DFT results

Within r2SCAN+rVV10, Nb(110) deposited on BaB2Se6(001) (remark: this method failed a lab check: work of separation) is found to have an interface separation energy of 2.51 J/m^2. R-3m Ca2AsI(10-14) on Pm-3m SrTiO3(100) was studied in r2SCAN+rVV10 with HSE06 band edges, where its valence band step from SrTiO3 to Ca2AsI equals 2.94 eV and its conduction band step from SrTiO3 to Ca2AsI equals 1.71 eV. Within r²SCAN, tetragonal Ti3Ni2Zn3 (space group P4/mmm) is found to have a site magnetic moment (max.) of 0.71 Bohr magnetons, a net magnetization of 0.00 T, an absolute spin polarisation at the Fermi level of 0.00 % and an energy of the lowest non-ferromagnetic order relative to the ferromagnetic state of -8 meV per magnetic atom. Within r2SCAN+rVV10, R-3 CaPdF6(01-12) on Pnma Ca2SiO4(010) is found to have an interface separation energy of 1.21 J/m^2, a minimum distance across the interface d_min of 2.23 Å and a potential step due to the interface dipole of 1.00 eV. a RbErS2(0001)/Ba2ZnBi2(110) heterostructure was studied in r2SCAN+rVV10 with HSE06 band edges (remark: 4f levels left out), where its valence band step from Ba2ZnBi2 to RbErS2 equals -2.71 eV and its conduction band step from Ba2ZnBi2 to RbErS2 equals 0.420 eV. LuPd(100) deposited on TiO2(112) (I41/amd) was studied in r2SCAN+rVV10 (remark: this method failed a lab check: work of separation), where its interface separation energy equals 2.60 J/m^2. Within r²SCAN, the (01-15) rhombohedral magnesium zirconate surface (space group R-3) is found to have an E_surf of 1.27 J/m^2. monoclinic Ga4SiO8 (space group C2/m) was studied in HSE06 with spin-orbit coupling where it matters, at 300 K, where its m*_DOS,e (HSE06) equals 0.33 mₑ. Co2Si(001) deposited on In(101) was studied in r2SCAN+rVV10, where its interface separation energy equals 2.37 J/m^2, its minimum distance across the interface d_min equals 2.50 Å and its interfacial contact potential equals 0.821 eV. Within r2SCAN+rVV10 with HSE06 band edges, a GaSb(111)A/WSe2(0001) heterostructure is found to have a valence band step from WSe2 to GaSb of 1.06 eV and a conduction band step from WSe2 to GaSb of 0.255 eV. Within r2SCAN+rVV10, Zr2InN(0001) deposited on cubic BN(110) is found to have a minimum distance across the interface d_min of 2.14 Å and a potential step due to the interface dipole of -0.624 eV. Os(0001) on top of rhombohedral perovskite-structured LaAlO3(10−10) was studied in r2SCAN+rVV10 (remark: this method failed a lab check: a work of adhesion's change between two substrates), where its work of interfacial separation per unit area equals 1.14 J/m^2, its work of adhesion (capped at twice the metal surface energy) equals 1.14 J/m^2 and its contact angle (CA) equals 133 °. amorphous Zr0.8La0.2O1.9 on top of 4H-SiC was studied in r²SCAN (remark: a learned potential made the glass), where its density of the dielectric equals 5.46 g/cm^3 and its optical dielectric constant of the insulator equals 4.41. Within r2SCAN+rVV10 with HSE06 band edges, P21/c La2SiO5(010) on F-43m BAs(110) is found to have a valence band step from BAs to La2SiO5 of -2.84 eV and a conduction band step from BAs to La2SiO5 of 1.65 eV. a NdScO3(100)/SnO2(100) heterostructure, lattice match 2 was studied in r2SCAN+rVV10 with HSE06 band edges (remark: 4f levels left out), where its valence band step from SnO2 to NdScO3 equals 0.670 eV and its conduction band step from SnO2 to NdScO3 equals 3.94 eV. cubic Sc3InO (space group Pm-3m) was studied in r²SCAN, where its mean atomic volume equals 17.4 A^3/atom.